MS0 predicts that CaMgO₂ (calcium magnesium dioxide) in Pmmn has a me* of 0.39 m₀.

SOGGA predicts that Ag₂SbOF₅ in Imm2 has a me* of 0.52 m₀.

DFT-LDA predicts that Pd₂Ca₂TeSeO₁₂ in C2 has a me* of 2.89 m₀.

DFT (PBEsol) gives pyrite platinum dinitride a me* of 0.70 m₀.

GLLB-SC predicts that H₃GaNF₃ in Aem2 has a me* of 0.61 m₀.

DFT-LDA predicts that HgK₂SiSe₄ in I4̄2m (at the lattice parameters of K₂HgGeSe₄) (remark: doubtful) has a me* of 0.46 m₀.

GLLB-SC predicts that CdKCO₃F in P6̄m2 (3 GPa) has a me* of 0.49 m₀.

r2SCAN+D3(BJ) gives C₆H₈N₁₀O₁₀ in P1̄ (remark: doubtful: the cell isn't fully relaxed) a me* of 4.41 m₀.

TM gives MgLa2HfO6 in R-3 a me* of 1.97 m₀.

DFT-LDA predicts that C5H5NO3S in P21/c has a me* of 2.17 m₀.

rSCAN predicts that LiCsTeSe in P3m1 has a me* of 0.39 m₀.

DFT-LDA gives Li2Ba2AsBi in P-6m2 (remark: doubtful) a me* of 0.14 m₀.